Calculated properties

DFT-r2SCAN predicts that Sc3Zr3MnTe2 in P-62m has an imaginary part of the interband dielectric function at 0.5 eV of 43, an imaginary part of the interband dielectric function at 0.75 eV of 36, an imaginary part of the interband dielectric function at 1 eV of 37, an imaginary part of the interband dielectric function at 1.25 eV of 27, an imaginary part of the interband dielectric function at 1.5 eV of 25 and an imaginary part of the interband dielectric function at 2 eV of 16.
DFT-r2SCAN predicts that Zn₂Rh₃Si in Cmmm, orthorhombic has an imaginary part of the interband dielectric function at 0.5 eV of 22, an imaginary part of the interband dielectric function at 0.75 eV of 18, an imaginary part of the interband dielectric function at 1 eV of 18, an imaginary part of the interband dielectric function at 1.25 eV of 20, an imaginary part of the interband dielectric function at 1.5 eV of 19 and an imaginary part of the interband dielectric function at 2 eV of 18.
r²SCAN+rVV10 gives Bi₃Sr₅Ba₂P₂ in I4/mmm, tetragonal an imaginary part of the interband dielectric function at 3 eV of 11 and an imaginary part of the interband dielectric function at 5 eV of 4.0.
DFT-r2SCAN predicts that Al₄Au₃Sr₂Si in P4̄m2, tetragonal has an imaginary part of the interband dielectric function at 3 eV of 10 and an imaginary part of the interband dielectric function at 5 eV of 4.9.
DFT-r2SCAN predicts that Au₆SrGe in R3̄m, rhombohedral has an imaginary part of the interband dielectric function at 0.5 eV of 28, an imaginary part of the interband dielectric function at 0.75 eV of 35, an imaginary part of the interband dielectric function at 1 eV of 33, an imaginary part of the interband dielectric function at 1.25 eV of 29, an imaginary part of the interband dielectric function at 1.5 eV of 28 and an imaginary part of the interband dielectric function at 2 eV of 20.
DFT-r2SCAN predicts that Ag5Zn6 in Immm has an imaginary part of the interband dielectric function at 3 eV of 7.1 and an imaginary part of the interband dielectric function at 5 eV of 3.4.
r²SCAN+rVV10 predicts that NbPtTe5 in Cmcm has an imaginary part of the interband dielectric function at 3 eV of 13 and an imaginary part of the interband dielectric function at 5 eV of 7.4.
DFT-r2SCAN gives Hf3Ni2PdAl3 in P-62m an imaginary part of the interband dielectric function at 3 eV of 15 and an imaginary part of the interband dielectric function at 5 eV of 10.
DFT-r2SCAN predicts that AuPd₁₂Mg₃ in P4/mmm, tetragonal has an imaginary part of the interband dielectric function at 0.5 eV of 107, an imaginary part of the interband dielectric function at 0.75 eV of 55, an imaginary part of the interband dielectric function at 1 eV of 32, an imaginary part of the interband dielectric function at 1.25 eV of 25, an imaginary part of the interband dielectric function at 1.5 eV of 20 and an imaginary part of the interband dielectric function at 2 eV of 15.
DFT-r2SCAN gives In₃Ti₁₀Sb₃ in P6̄2m, hexagonal an imaginary part of the interband dielectric function at 3 eV of 11 and an imaginary part of the interband dielectric function at 5 eV of 11.
DFT-r2SCAN predicts that Sr2Pd6Ge in P-3m1 has an imaginary part of the interband dielectric function at 0.5 eV of 31, an imaginary part of the interband dielectric function at 0.75 eV of 32, an imaginary part of the interband dielectric function at 1 eV of 33, an imaginary part of the interband dielectric function at 1.25 eV of 19, an imaginary part of the interband dielectric function at 1.5 eV of 17 and an imaginary part of the interband dielectric function at 2 eV of 16.
DFT-r2SCAN gives IrFe₆Si in P4/mmm, tetragonal an imaginary part of the interband dielectric function at 3 eV of 14 and an imaginary part of the interband dielectric function at 5 eV of 7.6.
DFT-r2SCAN gives Zn₄CuNi in C2/m, monoclinic an imaginary part of the interband dielectric function at 3 eV of 15 and an imaginary part of the interband dielectric function at 5 eV of 7.0.
DFT-r2SCAN predicts that Ga₃IrY in P2₁/m, monoclinic has an imaginary part of the interband dielectric function at 0.5 eV of 55, an imaginary part of the interband dielectric function at 0.75 eV of 41, an imaginary part of the interband dielectric function at 1 eV of 32, an imaginary part of the interband dielectric function at 1.25 eV of 29, an imaginary part of the interband dielectric function at 1.5 eV of 24 and an imaginary part of the interband dielectric function at 2 eV of 16.
DFT-r2SCAN predicts that Ca2Zn3Ga5 in Ibam has an imaginary part of the interband dielectric function at 3 eV of 20 and an imaginary part of the interband dielectric function at 5 eV of 5.7.
DFT-r2SCAN predicts that YbPdGe2 in Immm has an imaginary part of the interband dielectric function at 0.5 eV of 76, an imaginary part of the interband dielectric function at 0.75 eV of 56, an imaginary part of the interband dielectric function at 1 eV of 31, an imaginary part of the interband dielectric function at 1.25 eV of 27, an imaginary part of the interband dielectric function at 1.5 eV of 25 and an imaginary part of the interband dielectric function at 2 eV of 17.
DFT-r2SCAN predicts that Ga₂Au₄Ag in C2/m, monoclinic has an imaginary part of the interband dielectric function at 3 eV of 9.2 and an imaginary part of the interband dielectric function at 5 eV of 4.9.
DFT-r2SCAN gives Al₅Ni₂TaTi₂ in P4/mbm, tetragonal an imaginary part of the interband dielectric function at 0.5 eV of 70, an imaginary part of the interband dielectric function at 0.75 eV of 50, an imaginary part of the interband dielectric function at 1 eV of 43, an imaginary part of the interband dielectric function at 1.25 eV of 29, an imaginary part of the interband dielectric function at 1.5 eV of 23 and an imaginary part of the interband dielectric function at 2 eV of 20.
DFT-r2SCAN predicts that CuEuP in P6₃/mmc, hexagonal has an imaginary part of the interband dielectric function at 0.5 eV of 27, an imaginary part of the interband dielectric function at 0.75 eV of 12, an imaginary part of the interband dielectric function at 1 eV of 7.5, an imaginary part of the interband dielectric function at 1.25 eV of 4.0, an imaginary part of the interband dielectric function at 1.5 eV of 2.0 and an imaginary part of the interband dielectric function at 2 eV of 7.9.
DFT-r2SCAN gives Ru₄PrP₁₂ in Im3̄, cubic an imaginary part of the interband dielectric function at 0.5 eV of 8.6, an imaginary part of the interband dielectric function at 0.75 eV of 13, an imaginary part of the interband dielectric function at 1 eV of 6.0, an imaginary part of the interband dielectric function at 1.25 eV of 5.0, an imaginary part of the interband dielectric function at 1.5 eV of 4.3 and an imaginary part of the interband dielectric function at 2 eV of 11.
DFT-r2SCAN predicts that AlNi₂Sc₃ in Fd3̄m, cubic has an imaginary part of the interband dielectric function at 3 eV of 14 and an imaginary part of the interband dielectric function at 5 eV of 6.4.
DFT-r2SCAN gives In₂PdY₅ in Pbam, orthorhombic an imaginary part of the interband dielectric function at 3 eV of 9.4 and an imaginary part of the interband dielectric function at 5 eV of 6.7.
DFT-r2SCAN predicts that In₉MgCa₂ in P4/mmm, tetragonal has an imaginary part of the interband dielectric function at 0.5 eV of 87, an imaginary part of the interband dielectric function at 0.75 eV of 85, an imaginary part of the interband dielectric function at 1 eV of 73, an imaginary part of the interband dielectric function at 1.25 eV of 48, an imaginary part of the interband dielectric function at 1.5 eV of 34 and an imaginary part of the interband dielectric function at 2 eV of 15.
DFT-r2SCAN gives Nb8PdSi2Sb4 in I-42m an imaginary part of the interband dielectric function at 0.5 eV of 45, an imaginary part of the interband dielectric function at 0.75 eV of 27, an imaginary part of the interband dielectric function at 1 eV of 29, an imaginary part of the interband dielectric function at 1.25 eV of 29, an imaginary part of the interband dielectric function at 1.5 eV of 28 and an imaginary part of the interband dielectric function at 2 eV of 23.